First-principles data

(10-11) 4H hexagonal silver surface, film thickness 9.0 Å | r2SCAN+D3(BJ) (remark: doubtful) | workfunction 4.35 eV [expt.: Ag (Fm-3m): work function 4.52 eV]
cerium dicarbide (CeC2), (110)-cut slab, roughly 10 angstroms thick | GGA-PBEsol | workfunction 2.67 eV
Ta2W3S10 (space group Cm, #8), 2D form, 1 monolayer | rVV10 | workfunction 5.86 eV
(0001) IrCo2Al4 surface (space group R-3m, #166), film thickness 19.4 Å | HSE | workfunction 4.56 eV